First-principles data

Within DFT-HSE06, calcium nickel oxide (CaNi<sub>2</sub>O<sub>5</sub>) (Pmmn, No. 59) (remark: doubtful: it includes the strain energy of another functional's geometry) is found to have a formation energy from the elements of -1.34 eV per atom.
A Se-on-Cl substitution (Se<sub>Cl</sub>) (1-fold site) in K<sub>4</sub>Ru<sub>2</sub>OCl<sub>10</sub> (potassium μ-oxo-bis(pentachlororuthenate(IV))) (I4/mmm, No. 139) (1/20 substitution) was studied in DFT-r2SCAN, where its total spin moment per cell equals 1 μB and its largest local spin magnetic moment μ<sub>spin</sub> equals 0.890 μB.
WN<sub>2</sub> (tungsten dinitride) (Fd-3m, No. 227) was studied in DFT-HSE06, where its calculated largest eigenvalue gap in the neighborhood of the Fermi level equals 1.421 eV and its calculated ε(lowest unoccupied) − ε(highest occupied) equals 1.421 eV.
A neutral Na vacancy defect (Vac<sub>Na</sub>) (site 1 of 2) in TlNa<sub>2</sub>SbI<sub>6</sub> (R3, No. 146) (vs. pure elements, 30 atoms/cell) was studied in DFT-HSE06 (remark: doubtful: it includes the strain energy of another functional's geometry), where its ΔE<sub>f</sub> equals 3.45 eV.
Within DFT-r2SCAN, a Ga-on-In substitution (Ga<sub>In</sub>) in InAsS<sub>4</sub> (I-4, No. 82) (1/5 substitution) is found to have an energy of substitution of -0.16 eV.
A (010) slab of cesium thallium copper chloride (CsTlCu<sub>2</sub>Cl<sub>4</sub>) (I222, No. 23) (film thickness 4.0 Å) was studied in DFT-HSE06, where its average distance from each atom to its closest neighbor equals 2.396 Å, its slab thickness between the outermost nuclei equals 2.445 Å and its shortest nearest-neighbor distance equals 2.112 Å.
A neutral Sn-on-Cu antisite in CoCuSn2 (P-6m2) (32-atom cell, from the pure elements) was studied in DFT-r2SCAN, where its ΔE<sub>f</sub> equals 1.03 eV.
ruthenium palladium silicide (Ru<sub>4</sub>PdSi<sub>5</sub>) (P4/mmm, No. 123) was studied in DFT-PBEsol, where its formation energy from the elements equals -0.63 eV per atom.
Within HISS+SOC, a (010) slab of thallium cadmium antimonide (TlCdSb) (approximately 10 Å thick, with Na on the outermost Tl sites) is found to have a CBM depth below vacuum of 3.45 eV.
An Au-on-Ru substitution (Au<sub>Ru</sub>) (next to 3 Pt and 9 Ru) in Ru<sub>5</sub>Pt intermetallic (P-62m, No. 189) (1/30 substitution) was studied in optPBE-vdW (remark: doubtful: it includes the strain energy of another functional's geometry), where its energy of substitution equals 1.49 eV.
Within PBEsol+U, a Fe-on-Si substitution (Fe<sub>Si</sub>) in Mg<sub>2</sub>GeSiN<sub>4</sub> (Pmn2<sub>1</sub>, No. 31) (1/4 substitution) is found to have a total spin moment per cell of 4 μB and a largest local spin magnetic moment μ<sub>spin</sub> of 3.719 μB.
Within r2SCAN+rVV10, a (110) slab of sodium cobalt fluoride (NaCoF<sub>3</sub>) (Cmcm, No. 63) (film thickness 8.5 Å) is found to have a calculated energy band gap of 1.67 eV.